DFT results

D023 MgAg3 | r2SCAN | PDOS(E_F) of silver 4d orbitals per eV per atom of Ag: 0.029